{"compound": "Tl2SnS3", "space_group": "C2/m", "lab value": "density 6.3 g/cm³ (monoclinic, calculated from lattice parameters, X-ray density)", "method": "r2SCAN+rVV10", "density [g cm⁻³]": 6.36, "E_coh per atom [eV/atom]": 3.40}
{"compound": "Li2NbO3", "space_group": "C2/m", "method": "r²SCAN", "density [g cm⁻³]": 4.49, "formation energy ΔEcp relative to the most competing phases [meV per atom]": 76, "E_coh per atom [eV/atom]": 5.56}
{"compound": "HfRhSn", "space_group": "P-62m", "method": "r²SCAN", "density [g cm⁻³]": 11.89, "formation energy ΔEcp relative to the most competing phases [meV per atom]": 17, "E_coh per atom [eV/atom]": 5.78, "D(EF) [per eV per atom]": 0.24}
{"compound": "Ac2Pd5Ag", "space_group": "I4/mmm", "method": "r²SCAN", "density [g cm⁻³]": 11.25, "formation energy ΔEcp relative to the most competing phases [meV per atom]": 69, "E_coh per atom [eV/atom]": 4.45, "D(EF) [per eV per atom]": 0.13}
{"compound": "CsAc2CuSeS3", "space_group": "R3m", "method": "r²SCAN", "density [g cm⁻³]": 5.58, "formation energy ΔEcp relative to the most competing phases [meV per atom]": 96, "E_coh per atom [eV/atom]": 4.70}
{"compound": "Hf2BiH2", "space_group": "P-3m1", "method": "rev-vdW-DF2", "density [g cm⁻³]": 12.71, "D(EF) [per eV per atom]": 0.622}
{"compound": "Pd4Al3Si", "space_group": "R3", "method": "r²SCAN", "density [g cm⁻³]": 7.81, "formation energy ΔEcp relative to the most competing phases [meV per atom]": 3, "E_coh per atom [eV/atom]": 4.80, "D(EF) [per eV per atom]": 0.20}
{"compound": "Cs3Mn2GeCl9", "space_group": "P6_3/mmc", "method": "r2SCAN+rVV10", "density [g cm⁻³]": 3.61, "formation energy ΔEcp relative to the most competing phases [meV per atom]": 12, "E_coh per atom [eV/atom]": 3.55}